An isolated sheet of CrI2Cl was studied in DFT-PBE (remark: doubtful: the cell and its end members may not have kept one structure), where its mixing enthalpy ΔH_mix with respect to CrCl3 and CrI3 in the same 2D structure equals 16.32 meV atom⁻¹.